Compound & Space group & Method & Computed G0W0+BSE optical gap [eV] & Energy of the lowest-lying direct excitonic state at the G₀W₀+BSE level [eV] & Computed exciton binding energy included in the optical gap [eV] \\
\hline
C1 O4 Zn2 & Pnma, orthorhombic & G0W0 with the Bethe-Salpeter equation (from r2SCAN) & 5.35 & 5.39 & 0.41 \\